First-principles data

Q: What does r²SCAN+rVV10 give for Zn8(ClO4)(NO3)15 (R3)?
A: The average volume per atom is 11 Å3/atom.